Calculated properties

When ordered In0.75Al0.25N (#8) ((001) in-plane biaxial strain of +1.5%) is calculated with GFN1-xTB (tight binding), the average volume per atom is 16.3 Å3/atom. When O9Pb3Sn2Zr (#25) is calculated with HSEsol, the theoretical band gap is 3.09 eV. When Fe6Ge3LuSi3 (#187) (AFM, alternating (0001) planes) is calculated with r2SCAN, the theoretical band gap is 0.00 eV. We ran PBEsol on InO6Sc3 (#146) and found that its average volume per atom is 11.8 Å3/atom. When NbO4Zr (#166) is calculated with LDA (remark: doubtful: it includes the strain energy of another functional's geometry), the enthalpy of formation is -3.27 eV per atom. When B2NP (#156) (at 2 GPa) is calculated with r2SCAN+D3(BJ), the DOS near E_F (about ±0.4 eV) is 0.212 states/eV per atom. We ran r2SCAN on HfO9Sr3Zr2 (#123) and found that its unit-cell parameter a is 4.135 Å, its c-axis lattice parameter is 12.41 Å, its crystallographic density D_x is 6.009 g/cc, its average nearest-neighbor distance is 2.233 Å, its smallest first-neighbour distance of hafnium is 2.046 Å and its longest Hf–X distance (X = first-shell neighbor) is 2.068 Å. When Ta2Nb3N5 (C2/m) is calculated with r2SCAN, the enthalpy of formation is -1.11 eV per atom.